First-principles data

DD-PBE0 on HSE06 geometries predicts that a zirconium–scandium defect pair (ZrAl–ScAl) in wurtzite aluminum nitride (charge 0, spin 1/2, about C1 symmetry, nucleus: Al with 4 N at 1.88 to 1.89 Å, 3.2 Å from the atom with the most spin) has a ²⁷Al quadrupolar coupling constant of 1.67 MHz and a Voronoi spin population of the atom of 0.004 electrons.